Calculated properties

We ran r²SCAN+U on V₂LiO₅ (space group P1) and found that its formation energy is -2.44 eV per atom.